Simulation summary

Calculations on a neutral In vacancy in InAl3P3As (space group R3m) (32-atom cell) with PBEsol+D3(BJ) (remark: doubtful: the moment doesn't fit the electron count, so bands are partly filled on this k-mesh) yield a net spin moment of the cell of 0.778 μB and a largest spin moment on one atom of 0.212 μB. Calculations on germanium incorporated on the aluminum sublattice (GeAl) in langasite-type Ca3Al3Si2TaO14 (sublattice concentration 1/9) with GGA-PBEsol (remark: doubtful: the cell isn't fully relaxed) yield a net spin moment of the cell of 1 μB and a largest spin moment on one atom of 0.178 μB. Calculations on chlorine incorporated on the zinc sublattice (ClZn) in ZnN6 (space group C2) (12.5% Cl-doped) with r²SCAN yield a net spin moment of the cell of 1 μB and a largest spin moment on one atom of 0.145 μB. With r2SCAN+rVV10, we obtain for iodine incorporated on the selenium sublattice (ISe) in ordered MoSSe0.5Te0.5 (space group P-6m2) (sublattice concentration 1/6) a net spin moment of the cell of 0.994 μB and a largest spin moment on one atom of 0.231 μB. Calculations on a neutral arsenic-site vacancy (VAs) (site 3 of 4) in In5Al2As7 (space group I-4m2) (28 atoms per supercell) with HSE (remark: doubtful) yield a net spin moment of the cell of 0.250 μB and a largest spin moment on one atom of 0.040 μB. With rVV10, we obtain for phosphorus incorporated on the oxygen sublattice (PO) (site 1 of 3) in USeO5 (space group P21/m) (sublattice concentration 1/20) a net spin moment of the cell of 1 μB and a largest spin moment on one atom of 0.316 μB. With r²SCAN, we obtain for platinum incorporated on the sodium sublattice (PtNa) in RbNaS (space group P4/nmm) (sublattice concentration 1/8) a net spin moment of the cell of 1 μB and a largest spin moment on one atom of 0.531 μB. Calculations on gold incorporated on the titanium sublattice (AuTi) in n = 2 Ruddlesden–Popper Sr3Ti2O7 (sublattice concentration 1/8) with r2SCAN+D3(BJ) (remark: doubtful) yield a net spin moment of the cell of 0.111 μB and a largest spin moment on one atom of 0.053 μB. Calculations on nitrogen incorporated on the oxygen sublattice (NO) in Cs3TeO3F3 (space group R3) (sublattice concentration 1/9) with GGA-PBEsol yield a net spin moment of the cell of 1 μB and a largest spin moment on one atom of 0.683 μB. With mBJ, we obtain for a Mn substitutional on Y in C3 N6 Y2 (space group C2/m) (Mn doping level: 25%) a net spin moment of the cell of 4 μB and a largest spin moment on one atom of 3.716 μB. With r²SCAN, we obtain for nitrogen incorporated on the oxygen sublattice (NO) (site 2 of 4) in Na2BSO4F3 (space group P-1) (12.5% N-doped) a net spin moment of the cell of 1 μB and a largest spin moment on one atom of 0.522 μB. With DFT-LDA, we obtain for gold incorporated on the mercury sublattice (AuHg) in ordered Cd0.75Hg0.25S0.75Se0.25 (space group Cm) (sublattice concentration 1/4) (remark: doubtful: the moment doesn't fit the electron count, so bands are partly filled on this k-mesh) a net spin moment of the cell of 0.554 μB and a largest spin moment on one atom of 0.134 μB. With HLE16, we obtain for H substituting for O (site 1 of 3) in moganite (SiO2) (space group C2/c) (1 in 24) a net spin moment of the cell of 0.999 μB and a largest spin moment on one atom of 0.380 μB. Calculations on a neutral hydrogen-site vacancy (VH) (site 2 of 2) in BaH4O2Br2 (space group C2/c) (36 atoms per supercell) with r2SCAN+D3(BJ) yield a net spin moment of the cell of 1 μB and a largest spin moment on one atom of 0.291 μB. With r²SCAN, we obtain for the neutral copper interstitial (Cu(i)) in Cs2NaVO4 (space group P21/m) (32 atoms per supercell) a net spin moment of the cell of 1 μB and a largest spin moment on one atom of 0.360 μB. Calculations on the neutral lithium interstitial (Li(i)) in RbAgPtF6 (space group P312) (27 atoms per supercell) with HSE (remark: doubtful) yield a net spin moment of the cell of 0.000 μB and a largest spin moment on one atom of 0.228 μB. Calculations on tellurium incorporated on the gallium sublattice (TeGa) in wurtzite GaN (sublattice concentration 1/18) with optB86b-vdW yield a net spin moment of the cell of 0.924 μB and a largest spin moment on one atom of 0.222 μB. Calculations on iron incorporated on the germanium sublattice (FeGe) (site 3 of 3) in wollastonite-type CaGeO3 (sublattice concentration 1/6) with HLE16 yield a net spin moment of the cell of 4.003 μB and a largest spin moment on one atom of 3.291 μB. Calculations on W substituting for Pt in PtN2 (space group Pa-3) (1 in 8) with r2SCAN-L yield a net spin moment of the cell of 2.061 μB and a largest spin moment on one atom of 1.543 μB. With r²SCAN, we obtain for a neutral O interstitial in PbCo2F6 (space group P-31m) (27-atom cell) a net spin moment of the cell of 20 μB and a largest spin moment on one atom of 3.021 μB. Calculations on a neutral Mg vacancy (site 2 of 4) in MgZnSe2 (space group Cm) (32-atom cell) with BEEF-vdW yield a net spin moment of the cell of 1.991 μB and a largest spin moment on one atom of 0.310 μB. With BEEF-vdW, we obtain for phosphorus incorporated on the sulfur sublattice (PS) (next to 1 Cd and 3 Mg) in ordered Mg0.4Cd0.6S0.6Se0.4 (space group Cm) (sublattice concentration 1/9) a net spin moment of the cell of 1 μB and a largest spin moment on one atom of 0.280 μB. Calculations on chlorine incorporated on the selenium sublattice (ClSe) (3-fold site) in Cs2BaCd2Se4 (space group C2/m) (sublattice concentration 1/12) with AM05 (remark: doubtful: the moment doesn't fit the electron count, so bands are partly filled on this k-mesh) yield a net spin moment of the cell of 0.893 μB and a largest spin moment on one atom of 0.114 μB. With GGA-PBEsol, we obtain for nitrogen incorporated on the oxygen sublattice (NO) (4-fold site) in KAgCO3 (space group Ibca) (sublattice concentration 1/12) a net spin moment of the cell of 1 μB and a largest spin moment on one atom of 0.300 μB. With GGA-PBEsol, we obtain for a neutral gadolinium-site vacancy (VGd) in CsGdZnTe3 (space group Cmcm) (36 atoms per supercell) (remark: doubtful) a net spin moment of the cell of 32.26 μB and a largest spin moment on one atom of 6.929 μB. With rVV10, we obtain for a neutral selenium-site vacancy (VSe) (site 2 of 2) in AgSe2O5 (space group P-1) (32 atoms per supercell) a net spin moment of the cell of 0.000 μB and a largest spin moment on one atom of 0.238 μB. Calculations on Li substituting for Hg in HgZn3S3Te (space group Cm) (1 in 4) with r2SCAN+D4 (remark: doubtful) yield a net spin moment of the cell of 0.332 μB and a largest spin moment on one atom of 0.100 μB. With GGA-PBEsol, we obtain for a neutral zinc-site vacancy (VZn) (site 2 of 2) in ordered Mg0.125Cd0.125Zn0.75O (space group P3m1) (32 atoms per supercell) (remark: doubtful: the moment doesn't fit the electron count, so bands are partly filled on this k-mesh) a net spin moment of the cell of 1.816 μB and a largest spin moment on one atom of 0.353 μB. Calculations on Bi substituting for Be in zinc-blende BeS (space group F-43m) (6.25% Bi) with BEEF-vdW (remark: doubtful: the moment doesn't fit the electron count, so bands are partly filled on this k-mesh) yield a net spin moment of the cell of 0.774 μB and a largest spin moment on one atom of 0.181 μB. Calculations on a neutral selenium-site vacancy (VSe) in Rb5RhSeO2 (space group P4/mmm) (36 atoms per supercell) with TASK yield a net spin moment of the cell of 8.004 μB and a largest spin moment on one atom of 1.411 μB. With GGA-PBEsol, we obtain for ruthenium incorporated on the tellurium sublattice (RuTe) in TeO3 (space group R-3c) (sublattice concentration 1/8) a net spin moment of the cell of 2.001 μB and a largest spin moment on one atom of 1.058 μB. With optB88-vdW, we obtain for Au substituting for Sn in 2H-SnS2 (space group P-3m1) (1 in 9) (remark: doubtful) a net spin moment of the cell of 0.331 μB and a largest spin moment on one atom of 0.070 μB.